Computed values

monoclinic NaLa2TaS3O3 (Pc, #7) by r2SCAN+D3(BJ)-ATM (remark: doubtful: it includes the strain energy of another functional's geometry) -> energy of mixing from NaLa2TaO6 and NaLa2TaS6 in the P21/c structure 43.02 meV/atom